Simulation summary

OH-terminated α-cristobalite SiO₂(101) with 4.9 single Si-OH groups per nm², band of the Si-O stretch of OH bonded to Si (one mode per cell) at the reacting site after the step O-H* + Ru(EtCp)(dmpd) → O-Ru(EtCp)* + Hdmpd (dmpd = 2,4-dimethylpentadienyl), cell area 1.6 nm²
functional: PBEsol
remark: such values missed their lab check in r2SCAN+rVV10; the product may have lower forms
harmonic wavenumber: 903 cm-1